| compound | space group | theory | result |
|---|---|---|---|
| CsRbCuAs | P2₁/m | r2SCAN+rVV10 | hole effective mass along [010] 1.1 m_e; effective hole mass along a direction 5° from the a axis 1.2 m_e; hole effective mass mh* at 5° from the (001) normal 7.4 m_e |
| LuSbI6 | C2 | r2SCAN+rVV10 | hole effective mass mh* at 9° from the (100) normal 0.77 m_e; hole effective mass mh* at 9° from [001] 1.5 m_e; hole effective mass along [010] 1.7 m_e |
| Rb₂NiIO₆ | C2/m | r2SCAN meta-GGA | hole effective mass along a 28 m_e; hole effective mass along [010] 49 m_e |
| C9H19B10N | P-1 | r2SCAN+rVV10 | effective hole mass 6° away from the [101] direction 5.7 m_e; effective hole mass at 5 degrees from the direction perpendicular to the a–c plane 13 m_e; hole effective mass mh* at 25° from the (100) normal 34 m_e |